We ran DFT (r2SCAN) on a Re(C) center in 4H-silicon carbide (polytype 4H, site C(k), defect charge +3, Re off-site after relaxation) and found that its length of each of the 2nd through 3rd shortest Re–C contacts, counting neighbors of Re and of its unrelaxed position is 2.48 Å, its spring constant for stretching between rhenium and each of the 2nd through 3rd closest carbon atoms adjacent to it or to its initial position is 2.2 eV/Å², its interatomic distance between Re and the 4th nearest of the silicon atoms neighboring it or its starting position is 2.69 Å and its longitudinal spring constant between rhenium and its 4th nearest silicon atom among the neighbors of its relaxed and initial positions is 2.2 eV/Å².